First-principles data

the aqueous cleavage of the Si-N bond of Si(NH2)2-NH in the ring Si(NH2)2NH(SiH2NH)3 (a cluster model of silicon nitride) by H3PO4 (3 further explicit waters, etchant at 1 mol/L, associative path) was studied in ωB97M-V/SMD//B3LYP-D4 (remark: this method missed its lab check; ωB97M-V's Si-N barriers are far below those from measured etch rates), where its effective activation Gibbs energy at 25 °C (maximum rise above the lowest preceding minimum, reactants included) equals 32.0 kJ/mol, its log10 of the reaction rate per bond in 1/s from the Eyring equation at 25 °C with 1 M etchant equals 7.2 and its base-10 logarithm of the second-order rate constant per bond in L/(mol·s) from the Eyring equation at 25 °C and infinite dilution equals 9.5. A Na<sub>In</sub> center in ordered In<sub>0.25</sub>Al<sub>0.75</sub>P (P-43m, #215) (alloy with ordered site occupancies) was studied in DD-RSH-CAM, where its nearest-neighbour Na–P distance, charge state -2 equals 2.58 angstrom and its off-centre displacement of the Na atom at charge -2 equals 0.01 angstrom. HCN adsorbed on Al/Cu-terminated η2-CuAl (001) (b < c < a axis convention) was studied in rev-vdW-DF2, where its shortest adsorbate-to-substrate C–Al bond distance equals 2.09 angstrom, its shortest adsorbate-to-substrate N–Al bond distance equals 1.88 angstrom, its internal C-H bond length of the adsorbate equals 1.11 angstrom and its internal C-N bond length of the adsorbate equals 1.26 angstrom. Within r2SCAN on HSE06 geometries, an Ag<sub>i</sub> center in alpha-aluminum(III) oxide (R-3c, #167) (charge 0, spin 1/2, about C3 symmetry, nucleus: O with 4 Al at 1.86 to 1.99 Å, 3.39 Å from the atom with the most spin, mean of 3 alike) (remark: this charge is never the stable one) is found to have a C<sub>Q</sub>(¹⁷O) of 2.31 MHz and a site spin magnetisation (Voronoi-cell integration) of 0.006 electrons.